Q: What does r2SCAN meta-GGA give for a (111)-oriented Dy10TiSi9O34 surface (space group Cm)?
A: The specific surface energy is 1.17 J m-2.

Task: estimate the r2SCAN meta-GGA result for a (211)-oriented intermetallic YHfIr2 surface (space group Fm-3m).
Answer: specific surface energy 1.49 J m-2

Task: estimate the r2SCAN meta-GGA result for the (100) surface plane of magnesium beryllium gallium telluride (Mg3BeGa8Te16) (space group P-4) (remark: may be polar).
Answer: specific surface energy 0.43 J m-2

Task: estimate the r2SCAN meta-GGA result for the (001) surface plane of yttrium cobalt phosphide (YCo2P2) (space group I4/mmm).
Answer: specific surface energy 1.51 J m-2